DFT results

When an oxygen-for-nitrogen substitution adjacent to an interstitial fluorine atom (O(N)–F(i)) in GaN (charge +1, spin 1/2, about C1 symmetry, nucleus: Ga with 4 N at 1.95 to 1.96 Å, 2.7 Å from the atom with the most spin) is calculated with PBEsol on HSE06 geometries (remark: this charge is never the stable one; the sign means little, as η is near 1), the CQ(⁶⁹Ga) is 2.50 MHz.